DFT results

crystal  space group  case  lab value  theory  result
ZrTiO4  P21/m  +0.75% biaxial strain in the (100) plane  unstrained ZrTiO4 (orthorhombic, Pbcn): density 5.15 g/cm³ (theoretical density from unit cell)  PBE  lattice parameter along the a axis 5.362 Å; cell length b 3.486 Å; lattice constant c 7.469 Å; density 4.971 g/cm3; average nearest-neighbor distance 1.981 Å; d<sub>min</sub>(O–first shell) 1.940 Å
Ga2AlP3  I-4m2  -0.8% biaxial strain in the (001) plane  -  PBE  lowest Γ-point phonon frequency excluding acoustic modes (imaginary reported as negative) 96.18 cm-1